Formula  Case  Functional  WBI(Si–N_leaving)  Central Si atomic charge (IAO) [e]  Intrinsic atomic orbital (IAO) charge of the departing nitrogen [e]  Wiberg bond index of the newly formed Si–O bond
fourth intermediate in the aqueous cleavage of the Si-N bond of Si(NH2)2F-N(SiH3)2 (a cluster model of silicon nitride) by water (helped by NH3)  3 further explicit waters, etchant at 1 mol/L, associative path; at this point: adduct  ωB97M-V/SMD//B3LYP-D4  0.68  1.84  -1.35  0.81